- Fm-3m TiN(100)/Fm-3m Ir(100) stack: r2SCAN+rVV10 work per unit area to separate the interface into two free surfaces 3.23 J m⁻², shortest nearest-neighbour distance across the interface 2.15 Å, work function difference (TiN minus Ir) -2.91 eV
- I4mm BaSrTi2O6(110) [perovskite (100)]/P-3m1 BaMg2Sb2(0001) stack: r2SCAN+rVV10 work per unit area to separate the interface into two free surfaces 1.31 J m⁻², shortest nearest-neighbour distance across the interface 2.04 Å, interfacial dipole shift -0.26 eV
- Cu3Au(111) coating on SnO2(101): r2SCAN+rVV10 (remark: this method failed a lab check: a work of adhesion's change between two substrates) reversible work per unit area to separate the interface into two free surfaces 1.53 J m⁻², metal–substrate work of adhesion Wa (not exceeding 2σ_metal) 1.53 J m⁻², Young contact angle θY 93 deg
- RuAl(110) coating on Hf-terminated SrHfO3(101): r2SCAN+rVV10 (remark: this method failed a lab check: a work of adhesion's change between two substrates) reversible work per unit area to separate the interface into two free surfaces 1.68 J m⁻², metal–substrate work of adhesion Wa (not exceeding 2σ_metal) 1.68 J m⁻², Young contact angle θY 112 deg
- P4_2/mnm IrO2(110)/Pnnm CuSe2(101) stack: r2SCAN+rVV10 work per unit area to separate the interface into two free surfaces 1.22 J m⁻², shortest nearest-neighbour distance across the interface 1.85 Å, work function difference (IrO2 minus CuSe2) 0.80 eV
- I4/mcm Ta5Si3(110) on F-43m ZnTe(110): r2SCAN+rVV10 (remark: this method failed a lab check: work of separation) work per unit area to separate the interface into two free surfaces 1.99 J m⁻²
- Ti(0001) on MgO(001) (rock salt structure): r2SCAN+rVV10 (remark: this method failed a lab check: a work of adhesion's change between two substrates) reversible work per unit area to separate the interface into two free surfaces 1.31 J m⁻², metal–substrate work of adhesion Wa (not exceeding 2σ_metal) 1.31 J m⁻², Young contact angle θY 117 deg
- P63/mmc Sm(0001) on P63/mcm Zr5Si3(10-11): r2SCAN+rVV10 work per unit area to separate the interface into two free surfaces 2.66 J m⁻², shortest nearest-neighbour distance across the interface 2.84 Å, work function difference (Sm minus Zr5Si3) -0.16 eV